PtZn$_{3}$(100) surface (I4/mmm, #139), 7.6 Å thick by HSE06 → near-Fermi-level density of states (DOS, window half-width ≈ 0.2 eV) 0.296 states/eV per atom
V$_{2}$FePt$_{3}$(010) surface (Cmmm, #65), 22.6 Å thick by r2SCAN (remark: not the ground state; doubtful: the cells may be in different spin or electronic states, so their differences needn't come from the stated change) → vacuum work function 4.66 eV
CsGaH$_{4}$(100) surface (Pnma, #62), 9.9 Å thick by PBEsol+SOC (remark: doubtful: it includes the strain energy of another functional's geometry) → surface formation energy 0.13 J/m²
IrCo$_{3}$Te$_{8}$ (C2/m, #12), 2D sheet, 2L by HSE06 → calculated band gap 0.00 eV
Hf$_{2}$ZrTiSe$_{8}$ (C2/m, #12), 2D sheet, 1-layer by HSE06+D3 → ionization energy 5.95 eV
TaPd$_{9}$Zn$_{2}$ (P4/mmm, #123), neutral Ta-on-Zn antisite (Ta$_{Zn}$), supercell of 48 atoms by r2SCAN → average outward displacement of the defect's nearest neighbors -0.013 Å, maximum change in position of a host atom 0.049 Å
V$_{2}$SiN$_{2}$S$_{2}$(11$\bar{2}$0) surface (P$\bar{6}$m2, #187), 6.0 Å thick by LDA (remark: doubtful: it includes the strain energy of another functional's geometry) → surface formation energy 2.06 J/m²
SnAs (R3m, #160) by r2SCAN+D3(BJ) → length of lattice vector a 4.050 Å, cell length c 24.42 Å, calculated density 5.564 g cm⁻³, mean NN distance 2.633 Å, average interlayer distance d 8.139 Å
Ag$_{3}$Al(001) surface (C2/c, #15), 7.0 Å thick by LDA (remark: doubtful) → near-Fermi-level density of states (DOS, window half-width ≈ 0.2 eV) 0.427 states/eV per atom
MoPt$_{7}$ (I4/mmm, #139), neutral Pt monovacancy (V$_{Pt}$) (next to 12 Pt), supercell of 40 atoms by r2SCAN → average outward displacement of the defect's nearest neighbors -0.033 Å, maximum change in position of a host atom 0.054 Å
SrCd$_{2}$Ge$_{2}$ (I4/mmm, #139), substitutional Sb impurity at the Ge site (Sb$_{Ge}$), site fraction 1/10 by r2SCAN → near-Fermi-level density of states (DOS, window half-width ≈ 0.4 eV) 0.348 states/eV per atom
Rb$_{2}$NaP (P6$_{3}$/mmc, #194) by sX-LDA → calculated minimum vertical band gap 0.414 eV, m$_{h}$* (harmonic average over directions) 1.026 m0
Cu3Au-type Pt$_{3}$In, substitutional Cd impurity at the Pt site (Cd$_{Pt}$), site fraction 1/24 by HSE06 → substitution energy -0.28 eV
CaBiO2I (Cmcm) by HSE12 → calculated band gap 4.09 eV
Ti$_{8}$Ta$_{4}$CoNi$_{3}$ (I4/mmm, #139) by EAM (force field) (remark: doubtful: it relaxed to a cell whose proportions differ from the given one's by over 8%) → V/N 16.1 Å3/atom
Y$_{4}$FeGa$_{12}$ (Im$\bar{3}$m, #229), neutral Y self-interstitial (Y$_{i}$), supercell of 34 atoms by GAM (remark: doubtful) → net spin magnetization integrated over the cell 2.433 μ_B